DFT results

Q: What does PBEsol ΔSCF on r2SCAN+rVV10 geometries give for a C atom (in a molecule with no bond to the surface; bonded to H and 2 C; one of 2 alike) of intact adsorbed thiophene on a-Al$_{2}$O$_{3}$ functionalized with OH at 7.2 groups/nm² (surface concentration Γ = 0.90 nm⁻²) (remark: its lab check passed, but had no case like this; one small patch, and a learned potential made the glass; the surface is metastable, as it has a lower form; a bond of the surface opens)?
A: The C 1s binding energy (referenced to the vacuum level of the adsorbate-free surface, calibrated to one measured line) is 289.61 eV.

Task: estimate the ωB97M-V with measured sublimation enthalpies result for the reaction MoO2(acac)2(g) + CH3CH2OH(g) → Mo(s) + 5 CH2CHOH(g) + 2 CO(g) (acac: acetylacetonate) (remark: this method missed its lab check).
Answer: 298 K reaction enthalpy 5.77 eV

Q: What does r2SCAN-D4//ωB97X-D3(BJ) give for gaseous RuClBr (name: bromochlororuthenium) (remark: not checked against measurements)?
A: The vertical ionisation energy (VIE) is 9.47 eV, the adiabatic ionisation energy is 9.22 eV, the VEA is 2.47 eV, the EA_adiab is 2.52 eV and the vertical detachment energy of the anion is 2.59 eV.

Task: estimate the rev-vdW-DF2//r2SCAN+rVV10 result for the reaction HfCp2Cl2 → C10H9Cl2Hf* + H* (by C-H scission; HfCp2Cl2 = dichlorobis(cyclopentadienyl)hafnium) at a full inhibitor layer of acetic acid (bound by AcOH → C2H3O2* + ½ H2; 7.6 per nm²), less one molecule per cell, on clean (0001) facet of Ru (1.57 nm² supercell) (remark: not checked against measurements).
Answer: transition-state energy relative to the separated reactants 2.26 eV, E$_{TS}$ − E$_{IS}$, with the adsorbed state as initial state (IS) 2.67 eV, inhibitor-induced shift in transition-state energy (inhibited minus uninhibited surface, each at its best site) 3.87 eV and energy of the adsorbed products relative to the separated reactants 2.10 eV

Q: What does GGA-PBEsol give for the band of the O-H stretch of hydrogen-bonded OH bonded to Mo and Si (one mode per cell) at the reacting site before the step O-H* + O-MoCl4* → (O)2MoCl3* + HCl (earlier: MoCl5 binds at O-H and loses Cl as HCl) on SiO$_{2}$ (amorphous, surface OH: 4.1 nm⁻²) (cell area 1.5 nm²) (remark: not checked against measurements; one small patch, and a learned potential made the glass)?
A: The out-of-plane IR intensity per cell is 5.0 km/mol.

Q: What does r²SCAN give for a Ge–Li defect pair ($\mathrm{Ge_{Ga}}$–$\mathrm{Li_{Ga}}$) in hexagonal gallium(III) nitride (charge -1, Cs symmetry, local vibrational mode: the 7th highest of 8, in a phonon gap) (remark: its lab check passed, but had no case like this)?
A: The harmonic isotope shift for ⁷Li → ⁶Li substitution at the defect Li site is 10.1 1/cm and the isotopic shift in harmonic frequency on replacing ¹⁴N with ¹⁵N at a site 2.08 Å from the defect's Li is -3.9 1/cm.

Task: estimate the r2SCAN+rVV10 result for the reaction Ge (adatom) + Si (top layer) → Ge (top layer) + Si (adatom) (an adatom's exchange into the top layer) on clean Si(001)-2×1, strained by −3.0% in its plane (2.22 nm² cell).
Answer: ZPE correction to the reaction energy 0.00 eV

Task: estimate the ωB97M-V//ωB97X-D3(BJ) result for the gas-phase insertion Al(CH3)3 + SiH2 → Al(SiH2CH3)(CH3)2.
Answer: ΔH$_{r}$(T = 298 K) -208.1 kJ mol⁻¹, ΔG$_{rxn}$ (100 °C, 1 bar) -158.1 kJ mol⁻¹, ΔG$_{rxn}$ (200 °C, 1 bar) -144.3 kJ mol⁻¹, ΔG$_{rxn}$ (300 °C, 1 bar) -130.5 kJ mol⁻¹ and ΔG$_{rxn}$ (400 °C, 1 bar) -116.9 kJ mol⁻¹

Q: What does optB88-vdW//rev-vdW-DF2 give for HCN* → CH* + N* on Cu(111) (remark: not checked against measurements)?
A: The reaction energy with each species adsorbed separately is 1.82 eV.

Task: estimate the DD-PBE0 on HSE06 geometries result for a Sn–F defect pair ($\mathrm{Sn_{Ga}}$–$\mathrm{F_{i}}$) in indium gallium zinc oxide (P2/m) (Ga and Zn ordered in rows, charge +1, spin 1/2, about Cs symmetry, nucleus: Ga with 5 O at 1.90 to 2.01 Å, 2.01 Å from the atom with the most spin) (remark: the isotropic part lacks core polarization).
Answer: isotropic hf interaction constant a of ⁶⁹Ga -119 MHz and axial hyperfine coupling constant b of ⁶⁹Ga (with A∥ = a + 2b) -2.87 MHz

Task: estimate the scalar-relativistic Hartree-Fock result for an isolated neutral Be–Ar atom pair (lowest-energy state found, with respect to the isolated atoms) (remark: not checked against measurements).
Answer: two-body interaction energy at 0.3 Å separation 812.6 eV, two-body interaction energy at 0.35 Å separation 571.2 eV, two-body interaction energy at 0.4 Å separation 412.2 eV, two-body interaction energy at 0.45 Å separation 305.7 eV, two-body interaction energy at 0.5 Å separation 233.3 eV and two-body interaction energy at 0.6 Å separation 147.2 eV

Q: What does B2GP-PLYP-D3(BJ)//ωB97X-D3(BJ) give for the gas-phase dissociative electron attachment e⁻ + TiCl2(OEt) → TiCl(OEt) + Cl⁻ (remark: not checked against measurements)?
A: The thermochemical threshold at 0 K is 1.23 eV.

Task: estimate the r2SCAN+rVV10 result for the reaction O-H* + Hf(NMe2)4 → O-Hf(NMe2)3* + HNMe2 (Hf(NMe2)4 = tetrakis(dimethylamido)hafnium) at a full inhibitor layer of pyrrole (bound by pyrrole + OH* → C4H4N* + H2O; 3.3 per nm²), less one molecule per cell, on amorphous HfO2 with 6.7 OH per nm² (1.19 nm² cell) (remark: not checked against measurements; one patch of a glass that a learned potential made).
Answer: energy of the adsorbed products relative to the separated reactants -2.44 eV and overall energy change of reaction from isolated reactants to isolated products -0.99 eV

Task: estimate the r2SCAN + a Boltzmann size-effect model result for PtPb (P63/mmc) (averaged over orientations, single crystal with fully diffuse surfaces) (remark: not checked against measurements; its bulk resistivity comes from a calculation that missed its lab check).
Answer: ρ(295 K) of a square wire, w = h = 5 nm 42.2 micro-ohm cm, ρ(295 K) of a square wire, w = h = 10 nm 29.9 micro-ohm cm, ρ(295 K) of a square wire, w = h = 20 nm 23.8 micro-ohm cm and ρ(295 K) of a square wire, w = h = 50 nm 20.3 micro-ohm cm

Task: estimate the r2SCAN+rVV10 result for F$_{2}$ adsorbed on the Ir(111)(2×2)-O surface with O in fcc hollows at 1/4 ML (coverage 0.98 per nm², reacted: split into 2 × F (on Ir), 1 F-F bond opened).
Answer: net atomic (Bader) charge on the original adsorbate atoms -1.15 e and change in surface work function due to the adsorbate 0.73 eV

Task: estimate the PBE0-D3(BJ)//ωB97X-D3(BJ) result for the gas-phase dissociation 1-C4H8 → CH2CHCH2CH2 + H (parent molecule: 1-butene) (remark: not checked against measurements).
Answer: bond cleavage energy at 0 K 4.15 eV

Task: estimate the ωB97M-V/SMD//B3LYP-D4 with no outer waters result for the aqueous conversion of [Sb(C2O4)(OH)2]⁻ (seesaw, singlet, ligand bound by 2 carboxyl O) to [Sb(C2O4)(OH)2(H2O)]⁻ (square pyramidal, singlet, ligand bound by 2 carboxyl O) (balanced by liquid water; ligand, in any protonation state: oxalate) (remark: not checked against measurements).
Answer: Gibbs energy change under standard-state conditions at 25 °C 15.1 kJ mol⁻¹

Q: What does a collision-limit estimate on r2SCAN-D4//PBE0-D3(BJ) with Lindemann falloff give for the gas-phase reaction MoO2Cl2 → MoOCl2 + O (remark: not checked against measurements)?
A: The lg(k$_{upper}$ / s⁻¹) at 300 °C, 100 Pa of N$_{2}$ is -39.2.

Task: estimate the r2SCAN+rVV10 result for pseudomorphic Os on the bare Ti-face of TiN(111) (remark: this method missed its lab check on wetting; the slab's magnetism may be an artefact).
Answer: ΔE$_{f}$ (ML 1) per atom vs. unstrained bulk metal, negative for wetting 0.19 eV, per-atom energy of added monolayer 2 with the unstrained bulk metal as zero 1.04 eV, per-atom energy of added monolayer 3 with the unstrained bulk metal as zero 0.40 eV, difference in surface energy between the 1 ML-covered and clean substrate, film atoms referenced to the bulk metal 0.40 J/m² and per-atom atomization energy of the first adsorbed monolayer, to free atoms and the bare substrate 8.37 eV

Task: estimate the r²SCAN result for vacancy-mediated Ti diffusion in cobalt disilicide (Fm$\bar{3}$m) (substitutional on the Co site, paired with V_Co).
Answer: Q$_{Bader}$(Ti), lowest-energy state 1.25 e, μ(Ti) in the lowest-energy state 0.0 Bohr magnetons, ΔV$_{rel}$ (ground state) 5.4 Å3, d$_{min}$(Ti-Si) in the lowest-energy configuration 2.46 angstrom and d$_{min}$(Ti-Co) in the lowest-energy configuration 2.57 angstrom

Q: What does rev-vdW-DF2 give for the band of the symmetric Al-C stretch of CH3 bonded to Al (mixed with the rock of CH3 bonded to Al; one mode per cell) at the reacting site after the step Si-H* + AlMe3 → Si-AlMe2* + CH4 on H-terminated Si(100)-(2×1) (one H per dimer atom) (cell area 1.2 nm²) (remark: the product may have lower forms)?
A: The harmonic frequency is 563 1/cm.

Task: estimate the RPBE result for Si at the Al Σ3 (111)[1$\bar{1}$0] symmetric tilt GB (fcc) (one impurity atom per 0.83 nm²) (remark: the same calculation in r2SCAN missed its lab check).
Answer: min E$_{seg}$ vs. substitutional solute in bulk Al (E$_{seg}$ < 0: segregation favored) -0.02 eV

Q: What does r²SCAN give for an Al–Nb defect pair ($\mathrm{Al_{Sn}}$–$\mathrm{Nb_{Sn}}$) in rutile stannic oxide (P4$_{2}$/mnm) (charge 0, atom: Nb with 6 O at 1.93 to 2.08 Å, part of the defect)?
A: The ground-state partial charge on niobium from Bader analysis is 2.87 e.

Q: What does HSE give for interstitial H$_{2}$ in a-InGaZnO with In:Ga:Zn = 1:1:4 (remark: a learned potential made the glass; not checked against measurements)?
A: The std. dev. among sites neighboring voids of the lowest single-hop activation barrier from H$_{2}$ to one metal-coordinated H plus a hydroxyl (charge 0) is 0.18 eV and the spread (1σ) over sites adjacent to voids in the lowest barrier for an elementary H$_{2}$ diffusion step at charge 0 is 0.25 eV.